Simulation summary

orthorhombic Ra<sub>2</sub>BN<sub>2</sub>H (space group Cmcm, No. 63) was studied in r2SCANh, where its V/N equals 21.1 Å³/atom.
Within DFT (r2SCAN), orthorhombic OsF<sub>4</sub> (space group Fdd2, No. 43) is found to have a total magnetic moment per atom of 0.40 μ_B/atom.
Within r2SCAN+U, monoclinic Mn<sub>2</sub>WF<sub>7</sub> (space group C2, No. 5) is found to have a V/N of 13.9 Å³/atom.
Within DFT (r2SCAN), tetragonal MgCdSiS<sub>4</sub> (space group I-4, No. 82) is found to have a density of 3.06 g/cc, a formation energy with respect to competing phases of 53 meV atom⁻¹ and an atomization energy per atom of 3.76 eV/atom.
orthorhombic AgCrTiSe<sub>4</sub> (space group Ima2, No. 46) was studied in DFT (r2SCAN), where its ΔE<sub>f</sub> equals -0.88 eV/atom.
monoclinic TaSbO<sub>3</sub> (space group C2/m, No. 12) was studied in r2SCAN+D4, where its ΔE<sub>f</sub> equals -2.26 eV/atom.
rhombohedral Cs<sub>3</sub>Cr<sub>2</sub>I<sub>3</sub>Br<sub>6</sub> (space group R3m, No. 160) was studied in DFT (PBE), where its total magnetic moment per atom equals 0.00 μ_B/atom.
trigonal ordered Cs<sub>0.5</sub>RbNa<sub>1.5</sub>P (space group P3m1, No. 156) (gap: HSE06, wavelength: 589, thickness: 500) was studied in r2SCAN with independent particles and HSE06's gap, where its variation of the optical absorption onset with polarisation equals 0.58 eV, its absorption coefficient at 589 nm equals 20.69 per μm, its theoretical maximum solar cell efficiency for a film 500 nm thick equals 11.8 % and its high-frequency dielectric constant ε<sub>∞</sub> in the independent-particle approximation equals 6.73.